Computed values

* Be2Si2NAs3 (space group C2): r²SCAN+D3(BJ) median energy of the optical transitions 4.973 eV
* K3NaH4S4 (space group P1): TASK median energy of the optical transitions 11.13 eV